V2S5 [P21/m], +1% biaxial strain in the (001) plane; r²SCAN+D3(BJ); strain energy: 1.354 meV per atom; avg. in-plane stress (+ = tension): 1.056 GPa
GaIn2AsP2 [#119]; DFT (r2SCAN); crystal density: 4.894 g/cm3; mean nearest-neighbor separation: 2.493 Å; lattice constant a: 4.103 Å; c-axis lattice parameter: 17.58 Å; avg. NN distance at the P site (4 neighbors): 2.484 Å
NiZrSi2 [#129]; hybrid DFT (HSE06); density of electronic states g(E) within roughly 0.2 eV on either side of the Fermi level: 0.434 states/eV per atom; Voigt–Reuss–Hill shear modulus: 86.44 GPa; polycrystalline Young's modulus (Hill): 216.0 GPa; C11: 249.3 GPa; C12: 88.91 GPa; C13: 106.4 GPa
Zr2LaKO6 [#44]; evGW0@r²SCAN; theoretical VBM–CBM gap: 5.83 eV
LuRb3Cl6 [#148]; r²SCAN+D3(BJ)-ATM; average volume per atom: 33.8 A^3/atom
Ti2N [#162]; PBEsol+DMFT; long-time d-shell moment in the paramagnet (maximum over sites): 0.131 Bohr magnetons; highest instantaneous on-site magnetic moment of the d electrons: 1.561 Bohr magnetons; effective mass enhancement: 1.211
Bi2ZrCa [#166]; HSE12s; density of electronic states g(E) within roughly 0.2 eV on either side of the Fermi level: 0.187 states/eV per atom; average band velocity magnitude at EF: 6.242 10⁵ m/s; Voigt–Reuss–Hill shear modulus: 29.96 GPa; polycrystalline Young's modulus (Hill): 75.61 GPa; C11: 91.11 GPa; C12: 27.62 GPa
Al3GaO4 [P1], -2.4% uniaxial strain along [001]; SCAN+rVV10; theoretical VBM–CBM gap: 2.77 eV